Computed values

Hf3AuC2 (P63/mmc) by r2SCAN -> small-sphere absorption in water over the 400–700 nm range 18 μm²/μm³, small-sphere absorption in water over the 700–1350 nm range 6.0 μm²/μm³
rhombohedral In₂AuS₃Cl (R3̄m, #166) by r2SCAN with spin–orbit coupling -> SOC-induced valence-band spin splitting 0.00 meV, valence-band spin-splitting strength αv 0.00 eV Å, conduction-band spin splitting Δc 0.00 meV, CB spin-splitting coefficient α 0.00 eV Å